Simulation summary

[r2SCAN ΔSCF] non-crystalline InGaZnO₄ formed by cooling at 270 kelvin per picosecond, O atom (neighbours Zn at 1.94 Å (which has 4 O), In at 2.05 Å (5 O), In at 2.06 Å (5 O)), defect-free, quenched sample 2 (remark: not checked against measurements; a learned potential made the glass): core-level O 1s binding-energy shift (relative to its element's mean in the defect-free film) = -0.77 eV
[HSE06 ΔSCF on r2SCAN geometries] α-quartz SiO2 (space group P3221), Ge on Si's site, charge 0, atom: O with 1 Si at 1.62 Å and 1 Ge at 1.73 Å, 1.7 Å from the defect (remark: such values missed their lab check): core-level O 1s binding-energy shift (relative to the perfect crystal) = -0.15 eV
[r2SCAN ΔSCF] monoclinic ZrO2(010) between TiN(001) electrodes with 5.5 more O per nm², O atom (bonded to 1 Ti at 1.85 Å and 2 Zr at 2.11 to 2.29 Å; 1.1 Å from the defect's centre; 2.0 Å into the monoclinic ZrO2(010) from the electrode's outer plane) at an O vacancy (2.0 Å into the monoclinic ZrO2(010) from the electrode's outer plane) in a stack (remark: atoms' shifts narrowly missed their lab check; one small model of the interface; includes a wider rearrangement of the stack; atoms move off their sites; the defect has rebonded away from its first site; the shift's zero is unsure by a few tenths of an eV): core-level O 1s binding-energy shift (relative to the mean line 3 to 5.5 Å from the metal in the monoclinic ZrO2(010) without the defect) = -0.45 eV
[r2SCAN ΔSCF on HSE06 geometries] La-doped HfO₂/SiO₂ dielectric stack on the (001) surface of silicon, O atom (bonded to 1 Si at 1.63 Å, 1 Hf at 2.22 Å and 1 La at 2.63 Å; 0.4 Å into the amorphous SiO2 from the SiO2/HfO2 interface nearest the channel's lower face) in a stack (remark: atoms' shifts narrowly missed their lab check; one small model of the interface): core-level O 1s binding-energy shift (relative to the mean line inside the amorphous SiO2 on the channel's upper face) = -1.19 eV
[r2SCAN ΔSCF on HSE06 geometries] model 4 of the SiO₂/Si(001) interface, O atom (bonded to 3 Si at 1.71 to 1.81 Å; 1.7 Å from the defect's centre; 2.8 Å into the amorphous SiO2 from the interface) at a Si dangling bond (backed by three O) (charge +1; 3.4 Å into the amorphous SiO2 from the interface) in a stack (remark: atoms' shifts narrowly missed their lab check; one small model of the interface): core-level O 1s binding-energy shift (relative to the same atom without the defect) = 3.02 eV
[r2SCAN ΔSCF] amorphous In-Zn oxide (In:Zn = 1:5), O atom (of those within 4 Å) whose 1s level changes most at an O vacancy holding one H (charge +1) (remark: not checked against measurements; a learned potential made the glass; without the cell's charged background, about 0.2 eV higher per unit of positive charge; some sites include a lasting rearrangement of the glass): core-level O 1s binding-energy shift (relative to its element's mean in the defect-free film, mean over 6 sites) = -0.02 eV, core-level O 1s binding-energy shift (relative to its element's mean in the defect-free film, lowest of 6 sites) = -0.84 eV, core-level O 1s binding-energy shift (relative to its element's mean in the defect-free film, highest of 6 sites) = 0.62 eV
[r2SCAN ΔSCF on HSE06 geometries] Hf0.5Zr0.5O2/SiO2 on Si(001), O atom (bonded to 2 Si at 1.62 to 1.64 Å with an angle of 142°; 2.6 Å into the amorphous SiO2 from the Si/SiO2 interface at the channel's lower face) in a stack (remark: atoms' shifts narrowly missed their lab check; one small model of the interface): core-level O 1s binding-energy shift (relative to the mean line inside the amorphous SiO2 on the channel's upper face) = -0.30 eV
[r2SCAN ΔSCF on HSE06 geometries] HfO2 on Si(001), O atom (bonded to 1 Si at 1.61 Å and 1 Hf at 1.98 Å with an angle of 171°; 1.0 Å into the amorphous HfO2 from the interface) in a stack (remark: atoms' shifts narrowly missed their lab check; one small model of the interface): core-level O 1s binding-energy shift (relative to the mean line inside the amorphous HfO2) = 0.02 eV